First-principles data

Hg2Cd3S4Se (R3m) by DFT-PBEsol → ρ 6.093 g/cc, average nearest-neighbor distance 2.546 Å, unit cell dimension a 4.178 Å, unit-cell parameter c 51.15 Å, mean Cd-site bond distance (CN = 4) 2.547 Å
rock-salt InN (Fm-3m), +0.75% biaxial strain in the (001) plane by DFT-PBE → ρ 8.131 g/cc, average nearest-neighbor distance 2.339 Å, d_min(N–first shell) 2.339 Å, distance from nitrogen to the furthest atom in its first coordination sphere 2.372 Å, strain perpendicular to the (001) plane -0.661 % [expt.: unstrained InN (wurtzite, P63mc): density = 6810 kg/m³, or 6.81 g/cm³ (300 K)]